Simulation summary

When LiPmS2 (R-3m) is calculated with DFT-r2SCAN, the Li–S nearest-neighbor distance is 2.78 angstrom and the Pm–S nearest-neighbor distance is 2.81 angstrom.
When Ca$_{2}$SiS$_{4}$ (Fddd) is calculated with DFT-r2SCAN, the Si–S nearest-neighbor distance is 2.13 angstrom and the Ca–S nearest-neighbor distance is 2.81 angstrom.
We ran DFT-r2SCAN on TiMn$_{3}$Co$_{4}$ (Im$\bar{3}$m) and found that its Mn–Co nearest-neighbor distance is 2.50 angstrom and its Ti–Co nearest-neighbor distance is 2.50 angstrom.
We ran DFT-r2SCAN on Zr$_{5}$AsP$_{4}$ (Immm) and found that its Zr–P nearest-neighbor distance is 2.61 angstrom and its Zr–As nearest-neighbor distance is 2.66 angstrom.
When Rb3VO2S2 (Fmm2) is calculated with r²SCAN+rVV10, the V–O nearest-neighbor distance is 1.67 angstrom, the V–S nearest-neighbor distance is 2.21 angstrom and the Rb–O nearest-neighbor distance is 2.86 angstrom.
We ran DFT-r2SCAN on CsB3S5 (P212121) and found that its B–S nearest-neighbor distance is 1.79 angstrom and its Cs–S nearest-neighbor distance is 3.57 angstrom.
When Hf$_{4}$SbAsP$_{2}$ (P$\bar{6}$m2) is calculated with DFT-r2SCAN, the Hf–P nearest-neighbor distance is 2.56 angstrom, the Hf–As nearest-neighbor distance is 2.77 angstrom and the Hf–Sb nearest-neighbor distance is 2.92 angstrom.
When CrMnFe$_{2}$ (P4mm) is calculated with DFT-r2SCAN, the minimum Fe–Fe interatomic distance is 2.45 angstrom and the Cr–Mn nearest-neighbor distance is 2.54 angstrom.